Simulation summary

crystal  space group  theory  remark  result
LaCo2Pt2Si  Cmmm  PBEsol  -  mean distance from Co to its 8 nearest neighbours 2.558 Å
LaCoRhPt3  Imma, orthorhombic  r2SCAN  not the ground state  mean distance from Co to its 8 nearest neighbours 2.639 Å
Fe5Co4Si3  Imm2, orthorhombic  PBEsol  -  mean distance from Co to its 8 nearest neighbours 2.402 Å
Ti8Co3Ni  C2/m  r2SCAN  -  mean distance from Co to its 8 nearest neighbours 2.595 Å; mean distance from Ni to its 8 nearest neighbours 2.608 Å
Mn3Co2IrSi6  C2/m, monoclinic  r2SCAN  -  mean distance from Co to its 8 nearest neighbours 2.399 Å; mean distance from Ir to its 8 nearest neighbours 2.461 Å